NbInPbS2 (space group Amm2) was studied in DFT-PBEsol, where its net spin moment equals 0.00 μ_B/atom. Within DFT-r2SCAN, AgLaH3 (space group Pm-3m) is found to have a volume per atom of 12.2 Å^3/atom. Within DFT-r2SCAN, KNaB2O4 (space group R32) is found to have a D_calc of 2.42 g/cm³, a decomposition energy ΔEd (compound minus competing phases) of 31 meV per atom and a cohesive energy (E_coh) of 5.63 eV atom⁻¹. Within r²SCAN+rVV10, Be3ZnI4Br4 (space group C2) is found to have a D_calc of 4.01 g/cm³, a decomposition energy ΔEd (compound minus competing phases) of 22 meV per atom and a cohesive energy (E_coh) of 2.97 eV atom⁻¹. Within r²SCAN+rVV10, Ca2PdTe (space group R-3m) is found to have an E_f of -1.08 eV atom⁻¹. Within DFT-HSE06, MoSnO4 (space group I41/a) is found to have a theoretical electronic band gap of 2.23 eV. SrBr2F (space group I4/mmm) was studied in r²SCAN+rVV10, where its volume per atom equals 29.6 Å^3/atom. Within G0W0 from r²SCAN, ZnWN2 (space group R3m) (start: r²SCAN) is found to have a minimum over k of Ec(k) − Ev(k) in r2SCAN-based G0W0 of 2.31 eV. Within r²SCAN+rVV10, averaged at 300 K, Ra3SnS4 (space group Cmc21) is found to have a mean hole effective mass mh* of 0.96 mₑ. Within DFT-PBE, AuSiAs (space group P213) is found to have a D_calc of 8.73 g/cm³, a decomposition energy ΔEd (compound minus competing phases) of 92 meV per atom, a cohesive energy (E_coh) of 3.55 eV atom⁻¹ and a total density of states (TDOS) at EF of 0.13 per eV per atom. Within DFT-r2SCAN, VCd2BiO6 (space group Cmc21) is found to have an E_f of -1.81 eV atom⁻¹. Within DFT-r2SCAN, Cu3Se2S (space group Amm2) is found to have a D_calc of 5.68 g/cm³, a decomposition energy ΔEd (compound minus competing phases) of -16 meV per atom, a cohesive energy (E_coh) of 3.52 eV atom⁻¹ and a total density of states (TDOS) at EF of 0.31 per eV per atom. Within DFT-PBEsol, ordered Li2BeGe0.5Si0.5 (space group P-6m2) is found to have a 300 K nanowire resistivity for a square cross section 8 nm on a side of 45.6 micro-ohm cm. GaTl3Ba2 (space group P2/m) was studied in DFT-r2SCAN, where its D_calc equals 8.19 g/cm³, its decomposition energy ΔEd (compound minus competing phases) equals 38 meV per atom, its cohesive energy (E_coh) equals 2.69 eV atom⁻¹ and its total density of states (TDOS) at EF equals 0.23 per eV per atom. Na2LiCrF6 (space group Fm-3m) was studied in r²SCAN+U, where its net spin moment equals 0.00 μ_B/atom. Cd2MgAs2 (space group P-3m1) was studied in r²SCAN+rVV10, where its effective hole mass mh* along the direction of largest mass equals 0.67 mₑ, its energy separation between the highest and second-highest valence bands at the VBM k-point equals 0.19 eV, its smallest splitting between the lowest and next conduction bands near the conduction band minimum equals 1.07 eV, its closest approach in energy of the top valence band to the next lower band around the VBM equals 0.00 eV and its max(⟨me*⟩, ⟨mh*⟩) equals 0.53 mₑ. Within DFT-r2SCAN, CdIr4B3 (space group Pmmm) is found to have a root mean square Fermi velocity of 6.81 10⁵ m/s. Within DFT-r2SCAN, CoZrLiH5 (space group Imm2) is found to have a highest magnetic moment on any atom of 0.57 μB, a μ_0M_s of 0.00 T, an absolute spin polarisation at the Fermi level of 0.0 % and an energy of the lowest non-ferromagnetic order relative to the ferromagnetic state of -18 meV per magnetic atom. TmTl (space group Pm-3m) was studied in DFT-r2SCAN, where its E_f equals -0.39 eV atom⁻¹. Li2Cd3 (space group P4/mbm) was studied in DFT-r2SCAN, where its D_calc equals 6.06 g/cm³, its decomposition energy ΔEd (compound minus competing phases) equals 66 meV per atom, its cohesive energy (E_coh) equals 1.45 eV atom⁻¹ and its total density of states (TDOS) at EF equals 0.26 per eV per atom. Within DFT-r2SCAN, Ni6NbTe2 (space group I4mm) is found to have a volume per atom of 14.8 Å^3/atom. Within DFT-r2SCAN, orthorhombic NiMo2B2 is found to have a shear modulus G of 195.4 GPa and a Young's modulus of elasticity of 486 GPa. SnMgSb2 (space group P-4m2) was studied in r²SCAN+rVV10, where its net spin moment equals 0.00 μ_B/atom. Within r²SCAN+rVV10, PtI2 (space group Pnma) is found to have an electron effective mass of 0.84 mₑ. RhTe2 (space group C2/m) was studied in DFT-PBEsol, where its intrinsic resistivity at 300 K equals 26.2 micro-ohm cm. MgLi2Si (space group F-43m) was studied in DFT-r2SCAN, where its volume per atom equals 16.1 Å^3/atom. Within r²SCAN+rVV10, Cs2Hg5Cd (space group Cmcm) is found to have a D_calc of 7.41 g/cm³, a decomposition energy ΔEd (compound minus competing phases) of 88 meV per atom, a cohesive energy (E_coh) of 0.98 eV atom⁻¹ and a total density of states (TDOS) at EF of 0.32 per eV per atom. Within derived from HSE06 and from r²SCAN's bands with HSE06's correction to the gap (with spin-orbit coupling), ordered AuBr0.5Cl0.5 (space group Cmm2) (temperature: 300, carriers: holes, doping: 19) is found to have a theoretical fundamental gap including spin–orbit effects of 2.45 eV. VTlO3 (space group Cm) was studied in r²SCAN+rVV10 (remark: without LO-TO splitting), where its highest-frequency Γ mode without LO–TO splitting equals 919 1/cm. Cu3P (space group Pm-3m) was studied in DFT-r2SCAN, where its high-frequency dielectric constant equals 8.90, its lowest Γ-point optical vibrational wavenumber equals -108 1/cm and its wavenumber of the highest vibrational mode at the Brillouin zone center with TO–LO splitting equals 440 1/cm. BeRu3 (space group P4/mmm) was studied in DFT-r2SCAN, where its net spin moment equals 0.00 μ_B/atom. Within r²SCAN+rVV10, RuScP (space group P-62m) (wavelength: 633, thickness: 10) is found to have a lowest plasma energy Ep over electric-field directions of 1.54 eV, a reflectance at 633 nm of 46 %, a plasmonic quality factor −ε1/ε2 at 633 nm of 0.00, a lightness in CIE L*a*b* colour space of 74, a CIELAB red–green component of 0.00 and a colour coordinate b* of 0.00.